Computed values

Task: estimate the r²SCAN result for the lithium molybdenum selenide Li₂Mo₃Se₄ in P-1, no. 2.
Answer: volume 19 Å³/atom